Calculated properties

Ti2Hf3CN4 [P-6m2]; PET-OMat-S (machine-learned potential); volume 11.4 Å³ per atom
trigonal Ga₄B₂As₃Sb₃ [P3m1]; N12; elastic constant C44 38.51 GPa; Poisson's ratio (Hill average) 0.244; Vickers hardness (empirical estimate) 6.120 GPa; longitudinal speed of sound in a polycrystal 4.656 km/s; transverse speed of sound in a polycrystal 2.709 km/s; elastic Debye temperature 317.8 K
orthorhombic silicon monotelluride [Cmc2₁]; HISS; computed band gap 1.22 eV [experiment: SiTe (amorphous): optical gap 1.24 eV (mobility edge to mobility edge transition, pump-probe reflectivity)]
Mg6La4AgAu [Fmm2]; GGA-PBEsol (remark: without LO-TO splitting); highest zone-center phonon frequency 263 cm⁻¹